Simulation summary

A surface O atom (bonded to 3 Hf, and to Hf of the adsorbate; 1.3 Å below the adsorbate-free surface's top heavy atom) beside the adsorbed product of the step O-Hf(NMe2)3* + H2O → O-Hf(NMe2)2(OH)* + HNMe2 (earlier: Hf(NMe2)4 binds at O-H and loses NMe2 as HNMe2) on hydroxylated m-HfO₂(1̄11) with terminal and bridging OH coverages of 2.3 and 2.3 nm⁻² (at a coverage of 0.76/nm²) was studied in HSE06 ΔSCF on r²SCAN+rVV10 geometries (remark: its lab check passed, but had no case like this; the product may have lower forms), where its O 1s core-electron binding energy (CEBE) from the adsorbate-free substrate's vacuum level on a scale anchored to one measured line equals 535.26 eV and its O 1s core-level shift with respect to the substrate line equals 0.07 eV.
Within PBEsol ΔSCF on r²SCAN+rVV10 geometries, a surface O atom (bonded to Si, and to Ta of the adsorbate; level with the adsorbate-free surface's top heavy atom) beside reacted Ta(NMe2)5 (turned into C10H31N5Ta (with H from the slab, on O)) on (101) face of alpha-cristobalite SiO₂ carrying 4.9 hydroxyls per square nanometre as single silanols (at a coverage of 0.61/nm²) (remark: its lab check passed, but had no case like this; other products may be lower) is found to have an O 1s core-electron binding energy (CEBE) from the adsorbate-free substrate's vacuum level on a scale anchored to one measured line of 536.34 eV and an O 1s core-level shift with respect to the substrate line of -1.60 eV.